DFT results

Task: estimate the r2SCAN with semicore states result for a Zn atom (bonded to 4 O at 1.89 to 2.24 Å) in amorphous Ga-Zn mixed oxide with a molar Ga-to-Zn ratio of 5:1 (defect-free, melt-quenched sample 1) (remark: such values missed their lab check; a learned potential made the glass).
Answer: quadrupole coupling C_Q of ⁶⁷Zn 37.3 MHz